DFT results

With GGA-PBEsol, we obtain for orthorhombic C1 Hf2 N3 V2 [Pmm2] (remark: without LO-TO splitting) a highest Γ-point phonon frequency of 683 1/cm.
Calculations on rhombohedral Mg2 O6 Sr1 Te1 [R-3] with MACE-MPA-0+D3(BJ) (machine-learned potential) (remark: without LO-TO splitting) yield a highest Γ-point phonon frequency of 720 1/cm.
Calculations on cubic As1 Cu3 S4 [P-43m] (biaxial ε∥ = +0.8%, (001) plane) with HSE (remark: without LO-TO splitting) yield a highest Γ-point phonon frequency of 352 1/cm.
Calculations on cubic Hf-Mo-Pd compound Hf₂MoPd [Fm-3m] with PET-OMat-S (machine-learned potential) (remark: without LO-TO splitting) yield a highest Γ-point phonon frequency of 179 1/cm.
With GGA-PBEsol, we obtain for orthorhombic Al1 Ga3 P2 Sb2 [Cmm2] (remark: without LO-TO splitting) a highest Γ-point phonon frequency of 388 1/cm.
Calculations on orthorhombic Ti-Rh-Pd-Ag compound TiRhPdAg [Pmmm] (at the lattice parameters of ZrRhPdAg) with HSE12 (remark: without LO-TO splitting) yield a highest Γ-point phonon frequency of 209 1/cm.
Calculations on monoclinic C5 Hf1 Si4 [Cm] with PET-OMat-S (machine-learned potential) (remark: without LO-TO splitting) yield a highest Γ-point phonon frequency of 949 1/cm.
With HSE12+SOC, we obtain for hexagonal tungsten carbide [P-6m2] (remark: without LO-TO splitting) a highest Γ-point phonon frequency of 658 1/cm.
Calculations on trigonal tantalum palladium phosphide (TaPd₂P₂) [P-3m1] with GGA-PBEsol (remark: without LO-TO splitting) yield a highest Γ-point phonon frequency of 350 1/cm.
With HSE, we obtain for BaCu2As2 [P4/mmm] (remark: without LO-TO splitting) a highest Γ-point phonon frequency of 210 1/cm.
With r²SCAN, we obtain for orthorhombic F1 H2 K3 [Immm] (at 1.5 GPa) (remark: without LO-TO splitting) a highest Γ-point phonon frequency of 759 1/cm.
With r²SCAN, we obtain for cubic Ca-Zn compound Ca₃Zn [Pm-3m] (at the lattice parameters of Ca₃Mg) (remark: without LO-TO splitting) a highest Γ-point phonon frequency of 193 1/cm.
Calculations on LiPtIn2 [Fm-3m] with GGA-PBEsol (remark: without LO-TO splitting) yield a highest Γ-point phonon frequency of 306 1/cm.
With GGA-PBEsol, we obtain for rhombohedral magnesium zinc oxide (Mg₄ZnO₅) [R-3m] (at 3 GPa) (remark: without LO-TO splitting) a highest Γ-point phonon frequency of 679 1/cm.
With SOGGA, we obtain for monoclinic scandium indium gallium nitride (Sc₂InGaN₄) [Pm] (at the lattice parameters of Sc₂InAlN₄) (remark: without LO-TO splitting) a highest Γ-point phonon frequency of 664 1/cm.
With r²SCAN, we obtain for monoclinic hafnium oxide [P2₁/c] (remark: without LO-TO splitting) a highest Γ-point phonon frequency of 770 1/cm. When HfO2 (P21/c) is measured, the highest zone-centre phonon is 774 cm⁻¹ (monoclinic, highest Raman-active mode, Raman spectroscopy).